Simulation summary

When a neutral O vacancy in LaAgO2 (P63/mmc) (32-atom cell, from the pure elements) is calculated with r2SCAN+D4, the defect formation enthalpy ΔH_f is 4.57 eV.
We ran PBE+D3 on a neutral missing sulfur atom (V_S) (site 1 of 3) in trigonal ordered SnS1.5Te0.5 (#156) (24-atom cell, from the pure elements) and found that its defect formation enthalpy ΔH_f is 1.57 eV.
We ran PET-OMat-S (machine-learned potential) on a neutral manganese-on-antimony antisite defect (Mn_Sb) in tetragonal CuMnSb (copper manganese antimonide) (#119) (24-atom cell, from the pure elements) (remark: doubtful) and found that its defect formation enthalpy ΔH_f is 1.46 eV.
We ran SevenNet-0 (machine-learned potential) on a neutral missing indium atom (V_In) in CuPt-type In0.5Al0.5P (28-atom cell, from the pure elements) and found that its defect formation enthalpy ΔH_f is 2.39 eV.
When a neutral missing oxygen atom (V_O) (site 2 of 4) in monoclinic WRu3O8 (tungsten ruthenium oxide) (#10) (24-atom cell, from the pure elements) is calculated with AM05 (remark: doubtful: it includes the strain energy of another functional's geometry), the defect formation enthalpy ΔH_f is 3.92 eV.
We ran DFT-PBEsol on a neutral missing tin atom (V_Sn) (4-fold site) in spinel Sn3N4 (#227) (28-atom cell, Sn-rich) and found that its defect formation enthalpy ΔH_f is 8.06 eV.
We ran DFT (LDA) on a neutral germanium-on-silicon antisite defect (Ge_Si) (site 2 of 5) in monoclinic ordered Ge0.5Si2.5N4 (#6) (28-atom cell, from the pure elements) and found that its defect formation enthalpy ΔH_f is 2.54 eV.
We ran PBE+D3 on a neutral zinc-on-selenium antisite defect (Zn_Se) in monoclinic ZnN2H4Se (#4) (32-atom cell, from the pure elements) (remark: doubtful: it includes the strain energy of another functional's geometry) and found that its defect formation enthalpy ΔH_f is 4.27 eV.
We ran DFT-PBE on a neutral lanthanum-on-gadolinium antisite defect (La_Gd) in rhombohedral LaGdH6 (lanthanum gadolinium hydride) (#166) (32-atom cell, from the pure elements) and found that its defect formation enthalpy ΔH_f is -0.08 eV.
We ran DFT-r2SCAN on a neutral missing boron atom (V_B) (site 4 of 9) in monoclinic B12P6As3BiSb2 (#6) (24-atom cell, from the pure elements) and found that its defect formation enthalpy ΔH_f is 1.40 eV.
We ran SCAN on a neutral missing zirconium atom (V_Zr) in orthorhombic ZrTa2Si6 (zirconium tantalum silicide) (#21) (36-atom cell, from the pure elements) (remark: doubtful: it includes the strain energy of another functional's geometry) and found that its defect formation enthalpy ΔH_f is 4.26 eV.
We ran DFT-PBEsol on a neutral hafnium-on-zirconium antisite defect (Hf_Zr) in tetragonal ordered Hf0.5Zr0.5O2 (#113) (24-atom cell, from the pure elements) (remark: doubtful) and found that its defect formation enthalpy ΔH_f is -0.18 eV.
When a neutral tungsten-on-tantalum antisite defect (W_Ta) in orthorhombic TaWC2 (tantalum tungsten carbide) (#25) (32-atom cell, from the pure elements) is calculated with DFT-r2SCAN, the defect formation enthalpy ΔH_f is 0.01 eV.
When a neutral missing molybdenum atom (V_Mo) (next to 6 Se) in a sheet of ordered MoSe1.75S0.25 (36-atom cell, from the pure elements) is calculated with MACE-MPA-0 (machine-learned potential), the defect formation enthalpy ΔH_f is 3.79 eV.
When a neutral missing gallium atom (V_Ga) in monoclinic YIn2GaN4 (yttrium indium gallium nitride) (#8) (32-atom cell, from the pure elements) is calculated with DFT-r2SCAN (remark: doubtful), the defect formation enthalpy ΔH_f is 6.69 eV.
When a neutral missing sulfur atom (V_S) (site 3 of 3) in a sheet of SnPt2S3Se3 (27-atom cell, from the pure elements) is calculated with PET-MAD-S 1.6 (machine-learned potential), the defect formation enthalpy ΔH_f is 1.89 eV.
When a neutral missing aluminum atom (V_Al) (next to 10 Al and 2 Cu) in monoclinic intermetallic CuAl6 (#12) (28-atom cell, Cu-rich) is calculated with SevenNet-l3i5 (machine-learned potential), the defect formation enthalpy ΔH_f is 0.27 eV.
We ran SevenNet-0 (machine-learned potential) on a neutral indium-on-scandium antisite defect (In_Sc) (site 2 of 2) in tetragonal ordered Sc0.75In0.25N (#139) (32-atom cell, from the pure elements) and found that its defect formation enthalpy ΔH_f is 4.63 eV.
We ran WC on a neutral interstitial oxygen atom (O_i) in monoclinic InGa2As3 (indium gallium arsenide) (#6) (24-atom cell, from the pure elements) (remark: doubtful: it includes the strain energy of another functional's geometry) and found that its defect formation enthalpy ΔH_f is -0.86 eV.
We ran DFT-PBEsol on a neutral missing oxygen atom (V_O) (next to 2 Li and 4 Mg) in tetragonal LiMg6MnO8 (lithium magnesium manganese oxide) (#123) (32-atom cell, from the pure elements) and found that its defect formation enthalpy ΔH_f is 5.95 eV.
We ran DFT-r2SCAN on a neutral arsenic-on-niobium antisite defect (As_Nb) in monoclinic NbAsP (#12) (36-atom cell, from the pure elements) (remark: doubtful: it includes the strain energy of another functional's geometry) and found that its defect formation enthalpy ΔH_f is 4.44 eV.
When a neutral niobium-on-tantalum antisite defect (Nb_Ta) in hexagonal ordered Ta0.5Nb0.5S2 (#187) (24-atom cell, from the pure elements) is calculated with rVV10 (remark: doubtful: the cells may differ in a second way, such as a distortion that only some of them made, so their differences needn't come from the stated change), the defect formation enthalpy ΔH_f is -0.11 eV.
When a neutral Au interstitial in AuSn2Sb2 (P-1) (30-atom cell, from the pure elements) is calculated with DFT-PBEsol, the defect formation enthalpy ΔH_f is 0.66 eV.
We ran MACE-MPA-0 (machine-learned potential) on a neutral missing nitrogen atom (V_N) (next to 4 Al) in hexagonal ScAl2N3 (scandium aluminum nitride) (#186) (48-atom cell, from the pure elements) and found that its defect formation enthalpy ΔH_f is 4.95 eV.